Compound & Symmetry & System & Functional & Remark & ΔE$_{sub}$ [eV] \\
\hline
Sc5Ga2Te & Fmmm & Al substituting for Ga, 1 in 8 & TM & doubtful: it includes the strain energy of another functional's geometry & 0.70 \\
YScInN$_{3}$ & Pmmn & Pb incorporated on the In sublattice, 1 in every 8 substituted & r2SCAN meta-GGA & - & 2.45 \\
cubic perovskite CsMnCl$_{3}$ & - & Fe incorporated on the Mn sublattice, 1 in every 8 substituted & r²SCAN+rVV10 & doubtful: the run may have ended in a false, metastable or unconverged electronic or spin state & 2.20 \\
Sn3Se4 & - & Ga substituting for Sn (site 1 of 2) in a sheet, 1 in 12 & SCAN+rVV10 & doubtful: it includes the strain energy of another functional's geometry & -0.44 \\
Ca$_{3}$Ru$_{4}$Ge$_{4}$ & I$\bar{4}$3m & Ga incorporated on the Ge sublattice, 1 in every 12 substituted & BEEF-vdW & doubtful: it includes the strain energy of another functional's geometry & 0.46 \\
ScCoFeGe$_{2}$ & I$\bar{4}$m2 & Ni incorporated on the Fe sublattice, 1 in every 5 substituted & MACE-MPA-0 (machine-learned potential) & - & -0.51 \\
La2AgSi3 & Fmmm & Y substituting for La (next to 4 Ag and 8 Si), 1 in 8 & r2SCAN meta-GGA & - & 0.30 \\
MgLaAgIn & F$\bar{4}$3m & Pb incorporated on the In sublattice, 1 in every 8 substituted & PET-OMat-S (machine-learned potential) & - & -0.07 \\
pyrite-type PbO2 & Pa-3 & Ir substituting for Pb, 1 in 8 & r²SCAN+rVV10 & - & 0.52 \\
HfZrAl$_{4}$ & F$\bar{4}$3m & Sc incorporated on the Zr sublattice, 1 in every 4 substituted & DFT (PBEsol) & - & 0.18 \\
MgO & Ibam & N substituting for O (site 1 of 3), 1 in 24 & HSE06 hybrid DFT & doubtful: it includes the strain energy of another functional's geometry & 6.04 \\
WTiC$_{2}$ & P31m & Ta incorporated on the Ti sublattice (3-fold site), 1 in every 9 substituted & r2SCAN meta-GGA & - & 0.06 \\
Sr$_{2}$Zn$_{2}$As$_{3}$ & C2/m & Ga incorporated on the Zn sublattice (site 1 of 2), 1 in every 12 substituted & r2SCAN meta-GGA & - & 0.64 \\
Mg$_{8}$LaZn$_{4}$ & I4/mmm & Al incorporated on the Zn sublattice (site 1 of 2), 1 in every 16 substituted & r2SCAN meta-GGA & - & 0.00 \\
Ti$_{6}$PdIn & Pm$\bar{3}$ & Pt incorporated on the Pd sublattice, 1 in every 4 substituted & HSE06 hybrid DFT & - & -1.39 \\
rock-salt TiC & Fm$\bar{3}$m & Na incorporated on the Ti sublattice, 1 in every 16 substituted & r²SCAN+D3(BJ) & - & 7.91 \\